{"compound": "SiH(CH3)3 on Ru(0001) with 9.8 preadsorbed O atoms per nm²", "system": "slab area 1.02 × 10⁻¹⁴ cm² per cell", "method": "optB88-vdW//rev-vdW-DF2", "remark": "the same calculation in rev-vdW-DF2 missed its lab check on clean surfaces", "energy of adsorption (negative = exothermic) [eV]": -1.46}